Task: estimate the r2SCAN+SOC result for the La-Y-Sn compound La₂YSn [P4/mmm].
Answer: mean density of states in a window of roughly ±0.4 eV centred on E_F 1.169 states/eV per atom

Task: estimate the r2SCAN-L result for a neutral Ti-on-Al antisite (next to 8 Al, 2 Ti and 2 W) in TiNb2WAl12 [Cmm2] (48-atom cell).
Answer: mean density of states in a window of roughly ±0.4 eV centred on E_F 0.269 states/eV per atom

Task: estimate the LDA result for calcium aluminum silicide (CaAl₂Si₂) [P6₃/mmc].
Answer: mean density of states in a window of roughly ±0.4 eV centred on E_F 0.199 states/eV per atom

Task: estimate the HSE06 result for Ni₃Pd₃GeSi₂ [P31m].
Answer: mean density of states in a window of roughly ±0.4 eV centred on E_F 0.190 states/eV per atom

Q: What does HSE12s give for lanthanum nickel gallium silicide (La₂Ni₄GaSi₃) [P-4m2]?
A: The mean density of states in a window of roughly ±0.4 eV centred on E_F is 0.519 states/eV per atom.

Task: estimate the mTASK result for the Ta-V-Pt compound TaVPt₆ [P4/mmm].
Answer: mean density of states in a window of roughly ±0.4 eV centred on E_F 0.506 states/eV per atom, near-E_F spin polarization 65.80 % and maximum atom-resolved spin moment 2.383 μ_B

Task: estimate the LDA result for Al incorporated on the Zn sublattice in Ti-Ru-Zn compound Ti₂RuZn [P4/mmm] (1 of 8 replaced).
Answer: mean density of states in a window of roughly ±0.4 eV centred on E_F 0.621 states/eV per atom

Task: estimate the PBEsol result for Au substituting for Ni in Co5NiS8 [F-43m] (1 in 4).
Answer: mean density of states in a window of roughly ±0.4 eV centred on E_F 0.584 states/eV per atom